{"formula": "trigonal ZnTe (zinc telluride)", "sg": "P-3m1", "xc": "GW (G0W0@PBE)", "calculated band gap E_g [eV]": 1.72, "experiment": "ZnTe (phase not stated): band gap = 2.25 eV (direct, mainly room-temperature values)"}
{"formula": "monoclinic NaIn2Cl3", "sg": "C2/m", "xc": "rev-vdW-DF2", "calculated band gap E_g [eV]": 1.73}